With dielectric-dependent PBE0, we obtain for the a-CaZrO$_3$/4H-SiC insulator-semiconductor interface (remark: a learned potential made the glass) a computed band gap of the dielectric of 5.852 eV.

Calculations on the Ca$_{0.5}$Sr$_{0.5}$SnO$_3$–YScO$_3$ heterointerface, coherently strained to (001)-oriented KTaO$_3$ with a dielectric-dependent hybrid + SOC (remark: this method failed a lab check: barrier for electrons) yield a conduction-band offset (YScO3 minus Ca0.5Sr0.5SnO3) of 2.712 eV.

With r2SCAN, we obtain for the Ca$_2$N/Ge(111) metal-semiconductor junction an interface energy E$_{int}$ of -0.25 J/m2.

Calculations on ZnSe (space group F$\bar{4}$3m) with r2SCAN (remark: a coarse k-mesh leaves it low) yield an optical relative permittivity ε$_{opt}$ of 6.3. Experiment gives ZnSe (F-43m) an electronic permittivity of 5.7.

Calculations on Pm$\bar{3}$m CoGa(110)/P$\bar{3}$m1 Sm$_2$O$_2$Se(01$\bar{1}$1) with r²SCAN+rVV10 yield a shortest nearest-neighbor distance across the interface of 1.95 Å and an interfacial dipole energy of 1.37 eV.

With r²SCAN+rVV10 with dielectric-dependent hybrid r²SCAN band edges, we obtain for I-42d AgInSe2(110) on I-42d CdSnAs2(110) (remark: not checked against measurements) a valence-band offset (AgInSe$_2$ minus CdSnAs$_2$) of -0.57 eV and a conduction-band offset (AgInSe$_2$ minus CdSnAs$_2$) of 0.28 eV.

With r²SCAN with HSE06 band edges, we obtain for the YPd$_3$/diamond(110) metal-semiconductor junction (remark: this method failed its lab check) an n-SBH of 4.09 eV and a p-SBH of 1.21 eV.

Calculations on Cmce Ga(001)/Fm$\bar{3}$m Ca(111) with r²SCAN+rVV10 yield an interfacial work of separation of 1.80 J/m2, a shortest nearest-neighbor distance across the interface of 2.80 Å and a work function difference (Ga minus Ca) of 1.16 eV.